Simulation summary

compound, space group, system, theory, remark, result
VWGe4, P4/mmm, "(101) surface, 9.1 Å film", rev-vdW-DF2, doubtful: it includes the strain energy of another functional's geometry, γ_surf 1.66 J/m2
Ca2AgAu3Ge2S4Se4, P2, -, HSE06 hybrid DFT, -, theoretical density 5.384 g cm⁻³; average nearest-neighbor distance ⟨dNN⟩ 2.383 angstrom; lattice parameter a 6.530 angstrom; cell parameter along the b axis 7.157 angstrom; c-axis length 9.041 angstrom; β (conventional cell) 92.77 °
In3GaP4, R3m, "P-site Se (site 4 of 8), 1/24 substitution", r2SCAN meta-GGA, -, lattice parameter a 4.113 angstrom; c-axis length 80.74 angstrom; mean distance between the dopant and its 4 nearest neighbours 2.712 angstrom; relative change in mean atomic volume 1.086 %
Rb3TaSe2Po2, Fmm2, "(110) surface plane, d_slab = 21.2 Å", GGA-PBEsol, -, γ_surf 0.16 J/m2